DFT results

trigonal In3AlAs2Sb2 [P3m1]; PBEsol0; calculated energy band gap 0.44 eV